| Crystal | Symmetry | Case | Functional | Result |
|---|---|---|---|---|
| LiBaPdH3 | P6_3/mmc | - | MACE-MPA-0 (machine-learned potential) | bulk modulus 44 GPa |
| WSSe | - | sheet | DFT-HSE06 | calculated widest gap near the Fermi level 2.265 eV; calculated gap between filled and empty levels 2.265 eV |
| TiSiO4 | Cmmm | (010) surface, 6.2 Å film | DFT (LDA) | ionization potential 8.04 eV |
| ZrTiGeSi3 (100) | C2 | film 4.3 angstroms in thickness | DFT-PBE | work function 4.07 eV |